interstitial O at the asymmetric 70° grain boundary (10 -6 -4 1)/(8 -6 -2 -9) in hcp Ru, site ranked 1 of 137 from the most stable by a learned potential, 0.99 solute atoms per nm² by DFT (PBEsol) (remark: not checked against measurements) → segregation energy vs. lowest-energy bulk site in Ru (E_seg < 0: bound) -2.66 eV